Computed values

LiYbAg2Sb2 (P-3m1), +1.5% biaxial strain in the (0001) plane
functional: DFT (PBEsol)
energy relative to the unstrained structure: 3.492 meV/atom
mean in-plane stress σ<sub>∥</sub> (positive = tensile): 1.699 GPa

cubic niobium carbide, shear strain of +1.12% between the [110] and [001] directions
functional: WC
energy relative to the unstrained structure: 0.729 meV/atom
σ<sub>shear</sub>: 1.942 GPa